* SiF2I2* on Si-terminated TiSi2(021) (C49 phase, cell with a < c < b): detailed balance with unit sticking on optB88-vdW//rev-vdW-DF2 (remark: the same calculation in rev-vdW-DF2 missed its lab check on binding energies) log10 of the desorption rate constant in s⁻¹ at 200 °C 11.8, log10 of the desorption rate constant in s⁻¹ at 300 °C 12.7, log10 of the desorption rate constant in s⁻¹ at 400 °C 13.2
* amorphous SiO2 with 4.1 OH groups/nm², surface O atom (bonded to Si; accepting 2 H bonds from O; 0.6 Å below the adsorbate-free surface's top heavy atom) beside reacted 1,3-dimethylimidazol-2-ylidene (turned into C5H9N2 (with H from the slab, with no bond to the surface)), adsorbate coverage of 0.69 per nm²: r2SCAN ΔSCF on r2SCAN+rVV10 geometries (remark: its lab check passed, but had no case like this; one small patch, and a learned potential made the glass; the surface is metastable, as it has a lower form; other products may be lower) O 1s XPS binding energy referred to the vacuum level of the surface before adsorption and calibrated to a single measured peak 535.50 eV, ΔBE(O 1s) vs. the substrate peak -2.71 eV, ΔBE_initial(O 1s) vs. substrate peak -2.46 eV, final-state component of the O 1s CLS (referenced to the substrate line) -0.25 eV
* wurtzite BeO with Mg on 50% of the cation sites, stress-free, one quasi-random Be24Mg24O48 cell, single domain: HSE06 (remark: not checked against measurements) elastic tensor component C11 241 GPa, elastic tensor component C12 113 GPa, elastic tensor component C13 114 GPa, elastic tensor component C33 189 GPa, elastic tensor component C44 91 GPa
* rearranged form of fluorinated monoclinic ZrO2(-111), with F, after replacing 4.5 O per nm² by 2 F each, reaction O(surface) + 2 HF(g) → 2 F(surface) + H2O(g), 1.33 nm² cell: r2SCAN+rVV10 (remark: not checked against measurements; a rebuilt layer, which a real surface needn't reach) mean ΔE_rxn from zero up to this coverage -1.33 eV, mean ΔE_rxn from 3.0 nm⁻² up to this coverage -1.27 eV
* O-covered TiN(100) at a coverage of 22.4 O atoms/nm², starting from the clean surface, 0.71 nm² supercell: rev-vdW-DF2//r2SCAN+rVV10 (remark: a rebuilt layer, which a real surface needn't reach; the slab may be too thin) work function 5.17 eV, ΔΦ relative to the unmodified surface 1.98 eV
* gaseous Co(CO)(NO)(OH2)⁻, doublet, in loosely held pieces, anion of: aqua(carbonyl)(nitrosyl)cobalt: ωB97X-D3(BJ) Hirshfeld charge on Co -0.12 e, Hirshfeld spin population on the Co atom -1.16
* a-InGaZnO (In:Ga:Zn = 3:1:1), O atom (of a hydroxyl; neighbours In at 2.14 Å (which has 6 O), In at 2.34 Å (6 O), In at 2.43 Å (5 O); H at 0.969 Å; 0.97 Å from the defect) at interstitial H (charge +1; as a hydroxyl; nearest metals In at 2.5 Å, In at 2.8 Å, In at 2.9 Å, In at 3.1 Å and In at 3.1 Å), broadened by 1 eV, energy scale aligned to the experimental peak of ZnO: r2SCAN with half a core hole (remark: not checked against measurements; a learned potential made the glass) O K-edge XANES peak height (absolute cross section, peak 1 of 4) 0.92 Mb, maximum cross-section σ_max of O K-edge absorption peak 2 of 4 0.91 Mb, absolute height of the 3rd of 4 oxygen K-edge absorption peaks 0.97 Mb, σ_abs at the 4th of 4 O K-edge maxima 0.57 Mb
* bixbyite indium oxide (Ia-3), Ni_In center, charge 0, spin 1/2, on the In site with 6 O at a mean 2.18 Å, about Ci symmetry, nucleus: Ni with 6 O at 1.96 to 2.18 Å, part of the defect and with the most spin: DD-PBE0 on HSE06 geometries (remark: transition-metal guests' couplings missed their lab check; much of the isotropic part may be the PAW potential's error; the orbital term is left out, and may be large) isotropic component of the nickel-61 hyperfine tensor 39.2 MHz
* Al3Sc with an amorphous structure, rapidly cooled from the liquid state: PBEsol (remark: a learned potential made the glass) mass density ρ 2.88 g/cc, volume change from the Pm-3m crystal with as many atoms (uncertain by 0.5 points or more) 7.2 %
* bare Co(0001), C atom (in CH3Al; bonded to 3 H and Al) of reacted AlMe3 (split into CH3Al (on Co) and 2 × CH3 (on Co)), coverage 1.19 per nm²: r2SCAN on r2SCAN+rVV10 geometries (remark: other products may be lower; the hole is probably overscreened in this small cell) q_Bader(C) with the core hole (hole charge included) -1.35 e, change in adsorbate Bader electron population from the ground state to the core-hole state (overestimates electron transfer) 0.92
* ZrPd (Cmcm), r2SCAN structure, axes a < c < b: LAK + Boltzmann transport with a constant mean free path (remark: the same calculation in r2SCAN missed its lab check; the lattice has imaginary phonons at 295 K in one or more functionals) ordinary low-field Hall coefficient RH for B ∥ a at 295 K (negative for electrons) -3.98 ×10⁻¹⁰ m³/C, weak-field ordinary Hall coefficient at 295 K with the magnetic field along the b axis 0.916 ×10⁻¹⁰ m³/C, low-field ordinary Hall coefficient RH at 295 K for B ∥ c -3.85 ×10⁻¹⁰ m³/C, ordinary Hall effect (OHE) coefficient averaged over orientations at 295 K (weak field, negative for electrons) -2.31 ×10⁻¹⁰ m³/C
* bare (0001) face of ruthenium, reaction Hf(NMe2)4 → C8H23HfN4* + H* (by C-H scission; Hf(NMe2)4 = tetrakis(dimethylamido)hafnium) at a full inhibitor layer of isopropanol (bound by iPrOH → C3H7O* + ½ H2; 3.8 per nm²), at a gas pressure of 10 Pa, in a 1.57 nm² simulation cell: transition-state theory on optB88-vdW//r2SCAN+rVV10 (remark: not checked against measurements; an unconfirmed saddle; the inhibitors move aside, over an unknown barrier; with estimated vibrations) Arrhenius activation energy for reaction from the adsorbed state (250 °C) 1.10 eV, log10 of the first-order rate constant for reaction of the adsorbed species, in s⁻¹, at 250 °C -1.9, log10(k_−1/s⁻¹) for the reverse step at 250 °C 7.3, log10 of the reactive sticking probability at 250 °C -14.6
* orthorhombic intermetallic SrNiIn4 (Cmcm), at the r2SCAN equilibrium geometry, lattice constants ordered a < c < b: HSE06 mean Fermi velocity vF 9.41 ×10⁵ m/s
* Si0.5Ge0.5(100) 2×1 with a single H bonded to each dimer atom, etch step (*Ge)2Ge(OH)2 + H2O(g) → (*Ge)Ge(OH)3 + *GeH (H2O breaking the Ge-Ge back bond; once the site has reacted with 1 H2O), 1.22 nm² supercell: rev-vdW-DF2//r2SCAN+rVV10 (remark: r2SCAN+rVV10 missed its lab check on barriers; one random arrangement of the alloy) forward activation barrier starting from the adsorbed reactant 1.53 eV, ETS relative to the separated reactants 1.06 eV, activation barrier in the reverse direction 0.80 eV
* amorphous Al2O3 with 7.2 OH per nm², inhibitor layer of benzenethiol (bound by PhSH + OH* → C6H5S* + H2O), 1.11 nm² cell: optB88-vdW//r2SCAN+rVV10 (remark: r2SCAN+rVV10 missed its lab check on layers' densities and losses; one patch of a glass that a learned potential made; the full layer is unfavourable at 200 °C and 100 Pa; the slab has a lower form) coverage at saturation, defined by site exhaustion or by further molecules gaining over 0.6 eV less than the first 3.6 molecules per nm²
* gaseous AuCl(PMe3), name: chloro(trimethylphosphine)gold: ωB97M-V//ωB97X-D3(BJ) energy change on structural relaxation of the cation after vertical ionization -0.23 eV